Computed values

formula  space group  method  result
In8Bi3  C2/m  r2SCAN+rVV10  In 5s partial density of states at the Fermi level per eV per In atom 0.13; In 5p partial density of states at the Fermi level per eV per In atom 0.32; Bi 6s partial density of states at the Fermi level per eV per Bi atom 0.045; Bi 6p partial density of states at the Fermi level per eV per Bi atom 0.45
FeTi3S6  P-31c  r2SCAN meta-GGA  Fe 3d partial density of states at the Fermi level per eV per Fe atom 0.21; Ti 3d partial density of states at the Fermi level per eV per Ti atom 0.26; S 3p partial density of states at the Fermi level per eV per S atom 0.026
Y3Mg3PdCuAu  P-6  r2SCAN meta-GGA  Y 4d partial density of states at the Fermi level per eV per Y atom 1.23; Pd 4d partial density of states at the Fermi level per eV per Pd atom 0.12; Cu 3d partial density of states at the Fermi level per eV per Cu atom 0.082; Au 5d partial density of states at the Fermi level per eV per Au atom 0.067
Zr3C2P  P63/mmc, No. 194  r2SCAN meta-GGA  Zr 4d partial density of states at the Fermi level per eV per Zr atom 0.36; C 2p partial density of states at the Fermi level per eV per C atom 0.090; P 3p partial density of states at the Fermi level per eV per P atom 0.17
AlMnPt2  I4/mmm, No. 139  r2SCAN meta-GGA  Pt 5d partial density of states at the Fermi level per eV per Pt atom 0.17; Mn 3d partial density of states at the Fermi level per eV per Mn atom 0.20; Al 3p partial density of states at the Fermi level per eV per Al atom 0.25
In2ScLa2  C2/m, No. 12  r2SCAN meta-GGA  La 5d partial density of states at the Fermi level per eV per La atom 0.75; La 4f partial density of states at the Fermi level per eV per La atom 0.070; Sc 3d partial density of states at the Fermi level per eV per Sc atom 0.65; In 5s partial density of states at the Fermi level per eV per In atom 0.017; In 5p partial density of states at the Fermi level per eV per In atom 0.45
Au3Er  Pmmn, No. 59  r2SCAN meta-GGA  Er 5d partial density of states at the Fermi level per eV per Er atom 0.54; Au 5d partial density of states at the Fermi level per eV per Au atom 0.056
NiTiP  P21/m, No. 11  r2SCAN meta-GGA  Ti 3d partial density of states at the Fermi level per eV per Ti atom 1.35; Ni 3d partial density of states at the Fermi level per eV per Ni atom 0.60; P 3p partial density of states at the Fermi level per eV per P atom 0.12
YPt5  Cmmm  r2SCAN meta-GGA  Y 4d partial density of states at the Fermi level per eV per Y atom 0.15; Pt 5d partial density of states at the Fermi level per eV per Pt atom 1.04
Al4InAu3La2  P-4m2, No. 115  r2SCAN meta-GGA  La 5d partial density of states at the Fermi level per eV per La atom 0.74; La 4f partial density of states at the Fermi level per eV per La atom 0.083; Au 5d partial density of states at the Fermi level per eV per Au atom 0.076; In 5s partial density of states at the Fermi level per eV per In atom 0.027; In 5p partial density of states at the Fermi level per eV per In atom 0.21; Al 3p partial density of states at the Fermi level per eV per Al atom 0.28
Sn4RuNi3La2  P-4m2, No. 115  r2SCAN meta-GGA  La 5d partial density of states at the Fermi level per eV per La atom 0.66; La 4f partial density of states at the Fermi level per eV per La atom 0.070; Ni 3d partial density of states at the Fermi level per eV per Ni atom 0.45; Ru 4d partial density of states at the Fermi level per eV per Ru atom 1.02; Sn 5s partial density of states at the Fermi level per eV per Sn atom 0.025; Sn 5p partial density of states at the Fermi level per eV per Sn atom 0.30
Pd2Ni7Fe3  C2/m, No. 12  r2SCAN meta-GGA  Fe 3d partial density of states at the Fermi level per eV per Fe atom 0.55; Ni 3d partial density of states at the Fermi level per eV per Ni atom 0.97; Pd 4d partial density of states at the Fermi level per eV per Pd atom 0.34